Formula  Space group  Case  Functional  Remark  Result  lab value
YAlN2  No. 156  -  PET-OMat-S (machine-learned potential)  -  G_VRH 41.02 GPa; Hill-averaged Young's modulus 111.3 GPa; elastic stiffness constant C11 181.8 GPa; elastic stiffness constant C12 94.22 GPa; elastic stiffness constant C13 103.6 GPa; elastic stiffness constant C33 197.6 GPa  -
CsAg2SbTe4  No. 121  -  r2SCAN+D3(BJ)  -  theoretical Eg 0.00 eV  -
orthorhombic ZnGeN2  -  -1.5% uniaxial strain along [010]  LDA  -  theoretical Eg^dir 1.835 eV  ZnGeN2 (Pna21): band gap = 3.4 eV (vapor-liquid-solid grown, photoluminescence)
tetragonal BaTiO3  P4mm  -0.75% biaxial strain in the (001) plane  rigid-ion Morse (force field)  doubtful  total energy per atom referenced to zero strain 0.965 meV atom⁻¹; mean in-plane stress (negative in compression) -1.625 GPa  -
ordered Mg0.5Cd0.5Te  No. 122  +1% uniaxial strain along [001]  PBEsol  -  total energy per atom referenced to zero strain 0.233 meV atom⁻¹; uniaxial stress (tension positive) 0.226 GPa  -
Mn2CuAl  No. 47  -  PBEsol  -  formation energy per atom 0.01 eV/atom  -
Zn2SiGeP4  Pc  -  r2SCAN  -  average P-site bond length (4 nearest neighbors) 2.328 Å  -
GaVTe4  No. 187  on the lattice of AlVTe4  r2SCAN  -  DOS within ~0.2 eV of EF 0.567 states/eV per atom; spin polarization near the Fermi level 12.29 %; max. atomic spin moment ms 1.363 Bohr magnetons  -